First-principles data

- a-In–Ga–Zn–O with cation ratio In:Ga:Zn = 1:3:2, O atom (bonded to 1 In and 2 Ga; 3.26 Å from the defect) at an O vacancy with one H 3.6 Å away (charge -1; as H on metal; the missing O was bonded to 1 Ga and 3 Zn; the metals nearest to the vacant site are Zn at 1.2 Å, Ga at 1.6 Å, Zn at 2.4 Å, Ga at 3.0 Å and Ga at 3.5 Å): HSE06 on r2SCAN geometries (remark: such values missed their lab check; a learned potential made the glass; metals trap two of the electrons, and in HSE06 such forms are almost never as stable as charge +1) electric quadrupole coupling constant C_Q of the O-17 nucleus 5.72 MHz
- amorphous InZnO_x (In/Zn = 2/1), O atom (bonded to 3 In and 1 Zn at 2.10 to 2.22 Å), quenched sample no. 3, free of defects: r2SCAN with semicore states (remark: such values missed their lab check; a learned potential made the glass) electric quadrupole coupling constant C_Q of the O-17 nucleus -2.34 MHz